Computed values

HSE06 on r2SCAN geometries run on a-InGaZnO₄, Zn atom (bonded to 4 O; 2.83 Å from the defect) at interstitial H (charge -1; as a hydroxyl; nearest metals Ga at 2.5 Å, In at 2.6 Å, Zn at 2.8 Å, Zn at 2.9 Å and In at 3.1 Å) (remark: such values missed their lab check; a learned potential made the glass; it may ionize in a larger cell; metals trap two of the electrons, and in HSE06 such forms are almost never as stable as charge +1) finished: quadrupole coupling C_Q of ⁶⁷Zn = 19.0 MHz